First-principles data

crystal & system & method & remark & charge state q of lowest formation energy for E$_F$ from VBM to CBM of bixbyite In$_2$O$_3$ [e] \\
\hline
near-interfacial Sn-on-In defect (H added) in Al$_2$O$_3$ (amorphous) on In$_2$O$_3$(001) (bixbyite) & 3.7 Å from interface 1, on the bixbyite In$_2$O$_3$ side & HISS & one site in one model; shallow levels aren't counted & 2 \\